Simulation summary

r2SCAN gives tetragonal Hf2Co2PdAl5 (space group P4/mbm) a theoretical band gap with SOC of 0.00 eV.